crystal	symmetry	case	functional	result
Ba2Pt3CuGe4	P-4m2	neutral antisite germanium on the platinum sublattice (Ge(Pt)) (5-fold site), simulation box of 30 atoms	PBEsol	electronic DOS in a window of about ±0.4 eV centered on the Fermi energy 0.488 states/eV per atom
cubic perovskite BaMoO3	Pm-3m	Mn substituting for Mo, 1 in 8	r2SCAN	electronic DOS in a window of about ±0.4 eV centered on the Fermi energy 0.353 states/eV per atom; net spin magnetic moment per cell 7.221 μB; highest spin moment of any atom 4.244 μB